DFT results

compound & symmetry & system & functional & remark & CBM effective mass [m₀] \\
\hline
Cd$_{2}$YBiO$_{4}$Br$_{2}$ & Pm & - & revPBE & doubtful & 1.14 \\
Sc2GaAlO6 & R3 & - & PW91 & - & 0.61 \\
ordered Al$_{0.25}$Ga$_{0.75}$F$_{3}$ & Im-3m & - & PBE+D3(BJ) & - & 0.48 \\
ordered GaTe$_{0.5}$Se$_{0.5}$ & P-3m1 & - & PBE+D3(BJ) & doubtful & 0.08 \\
BiSbTe$_{3}$ & R3m & freestanding sheet, 1-layer slab & r2SCAN+D4 & - & 0.11 \\
ZrMoTeO$_{8}$ & P3m1 & freestanding sheet, 2-layer & DFT (PBE) & - & 2.26 \\
BN & Fmm2 & sheet, 4 layers & non-SCC DFTB+LJ (tight binding) & - & 0.52 \\
PbZnO$_{2}$ & P4mm & freestanding sheet, 2-layer & DFT (LDA) & - & 0.34 \\
Janus SnSSe & P3m1 & freestanding sheet, 4-layer & PBE+D3 & - & 0.36 \\
La$_{5}$YTa$_{2}$O$_{14}$ & C2/m & - & DFT (r2SCAN) & doubtful & 1.50 \\
silver orthovanadate (Ag$_{3}$VO$_{4}$) & C2/c & - & DFT (PBE) & - & 1.29 \\
WSeTe & P-3m1 & freestanding sheet, 2-layer & GLLB-SC & - & 0.36 \\